First-principles data

Formula & Symmetry & Case & experiment & Functional & Remark & Electron effective mass [mₑ] \\
\hline
HgZnS2 & Cm, #8 & -1.5% axial strain in the [010] direction & - & r2SCAN meta-GGA & - & 0.11 \\
alpha-cristobalite-like carbon dioxide & - & +1.5% [001] uniaxial strain, lateral dimensions fixed & - & DFT (PBE) & - & 1.01 \\
CsCl-type potassium iodide & - & under biaxial strain of +1.6% in the (110) plane & unstrained KI (Fm-3m): electron mass = 0.536 m_e (polaron mass, low temperature, cyclotron resonance) & rSCAN & - & 0.30 \\
disilicon dinitride oxide & Cmc2_1, #36 & +3% equibiaxial strain in (100), other strain components zero & - & r2SCAN meta-GGA & - & 0.42 \\
TiZrO4 & R-3m, #166 & - & - & DFT (PBE) & - & 0.93 \\
Sc3In2N5 & Immm & - & - & r2SCAN meta-GGA & doubtful & 0.51 \\
Al2GaN3 & Cm, #8 & - & - & DFT (PBEsol) & - & 0.27 \\
antimony sulphoiodide & Pnma, #62 & shear strain of +3% between the [010] and [100] directions & - & r2SCAN+rVV10 & doubtful: differences from other cells or methods may come from unequal k-meshes, smearings or other settings & 0.33 \\
Sn4SSe3 & Pm & - & - & r2SCAN+rVV10 & - & 0.27 \\
PtPdS4 & - & 2D slab, biaxial in-plane strain ε = +3% & - & DFT (PBEsol) & - & 0.37 \\
Rb3Na2Br5 & I4/mmm, #139 & +4.5% equibiaxial strain in (001), other strain components zero & - & r2SCAN+D3(BJ) & - & 0.40 \\
Al2AsPO8 & P222, #16 & under biaxial strain of -0.8% in the (100) plane & - & optB88-vdW & - & 0.77 \\